{"compound": "strontium bismuth fluoride Sr2BiF2", "space_group": "I4/mmm, #139", "system": "(1 0 1)-oriented surface, 7.8 Å film", "method": "SOGGA", "remark": "doubtful", "workfunction [eV]": 2.1}
{"compound": "Nb-W compound NbW", "system": "(111) surface slab, about 7 Å thick", "method": "DFT (PBEsol)", "workfunction [eV]": 3.5}
{"compound": "Sr-Cu compound Sr2Cu", "space_group": "I4/mcm, #140", "system": "(1 0 1)-oriented surface, 10.3 Å film", "method": "rev-vdW-DF2", "workfunction [eV]": 2.6}
{"compound": "silver copper sulfide Ag4CuS2", "space_group": "R-3m, #166", "system": "(0001)-oriented surface, 7.1 Å film", "method": "vdW-DF3-opt2", "workfunction [eV]": 4.8}
{"compound": "YP5", "space_group": "P21/m", "system": "(001) surface, 15.5 Å film", "method": "r2SCAN meta-GGA", "workfunction [eV]": 3.9}
{"compound": "Ag7In6", "space_group": "R-3m", "system": "(10-11) surface, 14.4 Å film", "method": "BEEF-vdW", "workfunction [eV]": 4.3}
{"compound": "Rh-Cu compound Rh8Cu", "space_group": "I4/mmm, #139", "system": "(1 0 0)-oriented surface, 8.0 Å film", "method": "DFT (PBEsol)", "workfunction [eV]": 4.6}
{"compound": "Zr3Pt3ZnAl2", "space_group": "Amm2", "system": "(010) surface, 12.2 Å film", "method": "r2SCAN+SOC", "workfunction [eV]": 4.0}